[PET-OMat-S (machine-learned potential)] Mg6Zn2PN [P4/mmm], cell parameters taken from Mg6Zn2BN: G_VRH = 37.13 GPa, isotropic Young's modulus in the Voigt–Reuss–Hill (VRH) scheme = 97.24 GPa, C11 = 173.2 GPa, C12 = 42.08 GPa, C13 = 42.30 GPa, C33 = 165.6 GPa
[revPBE] ordered CdS0.25Se0.25Te0.5 [P3m1]: calculated Eg (direct) = 0.307 eV